Formula	System	Theory	Remark	Result
low-cristobalite SiO2(101) carrying 4.9 single (Q³) SiOH groups per 100 Å²	reaction O-Zr(NEtMe)3* + H → O-Zr(NEtMe)2(NMeCHMe)* + H2 (hydrogen abstraction by a radical; following O-H* + Zr(NEtMe)4 → O-Zr(NEtMe)3* + HNEtMe; the grafted Zr is bonded to one O and one OH of the surface), cell area 1.63 nm²	HSE06-D3(BJ)//r²SCAN+rVV10	-	calculated gap of the thin slab with its surface states (before the step) 4.36 eV; highest occupied level of the slab (before the step, relative to vacuum) -5.38 eV; lowest unoccupied level of the slab (before the step, relative to vacuum) -1.03 eV; calculated gap of the thin slab with its surface states (after the step, with any gaseous product gone) 2.14 eV; highest occupied level of the slab (after the step, with any gaseous product gone, relative to vacuum) -3.48 eV; lowest unoccupied level of the slab (after the step, with any gaseous product gone, relative to vacuum) -1.33 eV
Ge(111) with a monolayer of H (one on each outermost Ge atom)	etch step (*Ge)3GeH + H(g) → (*Ge)2GeH2 + *Ge• (H• breaking the Ge-Ge back bond), cell area 1.25 nm²	r²SCAN+rVV10	its k-points omit Γ, so the gap may be too wide	calculated gap of the thin slab with its surface states (before the step) 1.49 eV; calculated gap of the thin slab with its surface states (with the products adsorbed) 0.46 eV
(0001)-oriented beta-Si3N4 with surface concentrations of 6.0 NH2/nm2 and 6.0 NH/nm2	reaction Si-N-H* + AlCl3 → Si-N-AlCl2* + HCl (next cycle's ligand exchange; following N-H* + SiCl4 → N-SiCl3* + HCl and then N-SiCl3* + NH3 → N-SiCl2(NH2)* + HCl and then N-SiCl2(NH2)* + NH3 → N-SiCl(NH2)2* + HCl and then N-SiCl(NH2)2* + NH3 → N-Si(NH2)3* + HCl; the grafted Si is bonded to one NH of the surface), cell area 1.50 nm²	HSE06-D3(BJ)//r²SCAN+rVV10	-	calculated gap of the thin slab with its surface states (before the step) 4.11 eV; highest occupied level of the slab (before the step, relative to vacuum) -4.95 eV; lowest unoccupied level of the slab (before the step, relative to vacuum) -0.84 eV; calculated gap of the thin slab with its surface states (at the transition state) 4.86 eV; calculated gap of the thin slab with its surface states (after the step, with any gaseous product gone) 4.68 eV; highest occupied level of the slab (after the step, with any gaseous product gone, relative to vacuum) -5.97 eV